Calculated properties

crystal	symmetry	case	functional	remark	result	experimental value
cubic Sc$_3$SnGe	Pm$\bar{3}$m, #221	-	r2SCAN	-	volume 25.0 Å³/atom	-
trigonal Y$_2$Ge$_2$O$_5$	P$\bar{3}$m1, #164	-	SevenNet-l3i5 (machine-learned potential)	doubtful: it includes the strain energy of another functional's geometry	formation energy -2.08 eV/atom	-
trigonal CuAl	P3m1, #156	-	PBE	-	density 5.426 g/cm³; mean distance to the nearest neighbour 2.580 Å; lattice constant a 2.784 Å; lattice constant c 16.51 Å; mean distance from the Cu site to its 12 nearest neighbours 2.684 Å	CuAl (body-centered orthorhombic): density = 5.13 g/cm³
trigonal HgZn$_2$SeTe$_2$	P3m1, #156	-1.2% biaxial strain in the (0001) plane	PBEsol	without LO-TO splitting	highest zone-center phonon frequency 214 cm-1	-
hexagonal TaWS$_4$	P$\bar{6}$m2, #187	-	rev-vdW-DF2	-	lattice constant a 3.245 Å; lattice constant c 12.27 Å; density 7.318 g/cm³; mean distance to the nearest neighbour 2.445 Å	-
tetragonal HfZrO$_4$	I$\bar{4}$m2, #119	-	r2SCAN	without LO-TO splitting	highest zone-center phonon frequency 637 cm-1	-
cubic AlP	-	-	PW91	-	volume 21.2 Å³/atom	-
V$_3$GeSe$_8$	-	isolated sheet, +4.8% biaxial strain in its plane	PBE	-	theoretical band gap 0.00 eV	-